formula, system, functional, remark, "Ea(vacancy hop) − Ea(Ta self-hop), from barrier difference minus vacancy binding [eV]"
Ta-site Si in amorphous Cu50Ta50, mean over sites, r²SCAN, this method missed its lab check; a learned potential made the glass; only 1 site gave a value; sites were chosen for an easy hop of the host's atom, 0.26
Sn on Ta's site in amorphous Ru50Ta50, mean over sites, RPBE on r2SCAN geometries, the same calculation in r2SCAN missed its lab check; a learned potential made the glass; only 2 sites gave a value; sites were chosen for an easy hop of the host's atom, -0.74
Ta-site Bi in amorphous TaN, mean over sites, PBEsol on r2SCAN geometries, not checked against measurements; a learned potential made the glass; some hops end in hardly any well; some hops differ from the host atom's; only 1 site gave a value; sites were chosen for an easy hop of the host's atom, -1.68
Ta-site W in amorphous Cu50Ta50, mean over sites, r²SCAN, this method missed its lab check; a learned potential made the glass; some hops don't start from their lowest state; only 2 sites gave a value; sites were chosen for an easy hop of the host's atom, 0.73
Ta-site Rh in amorphous Ir45Ta55, mean over sites, PBEsol on r2SCAN geometries, the same calculation in r2SCAN missed its lab check; a learned potential made the glass; only 2 sites gave a value; sites were chosen for an easy hop of the host's atom, 0.80
Na on Ta's site in amorphous Ru50Ta50, mean over sites, RPBE on r2SCAN geometries, the same calculation in r2SCAN missed its lab check; a learned potential made the glass; some hops differ from the host atom's; only 1 site gave a value; sites were chosen for an easy hop of the host's atom, -1.09
Ta-site Ag in amorphous Ru50Ta50, mean over sites, r²SCAN, this method missed its lab check; a learned potential made the glass; only 2 sites gave a value; sites were chosen for an easy hop of the host's atom, -0.27
Ta-site Y in amorphous Ru50Ta50, mean over sites, r²SCAN, this method missed its lab check; a learned potential made the glass; only 1 site gave a value; sites were chosen for an easy hop of the host's atom, -1.18